DFT results

Formula	Functional	Remark	Result
crystal of ZnO with lithium doping of 10^15 per cm³, thermally annealed at 950 °C following 950 °C growth at anion share 0.85 under hydrogen at 10^0 bar	VASP (PBEsol with hybrid band edges)	hydrogen from H2 or its compound with the anion, whichever gives it the lower chemical potential	Fermi level at 300 K 0.399 eV; log10 of the solubility per cm³ 20.68; supersaturation -1.26 eV
crystal of GeO₂ grown at anion share 0.3 and a temperature of 1100 °C, with nitrogen doping of 10^18 per cm³	our DFT code (r2SCAN)	-	Fermi level at 300 K 1.20 eV; log10 of the solubility per cm³ 15.82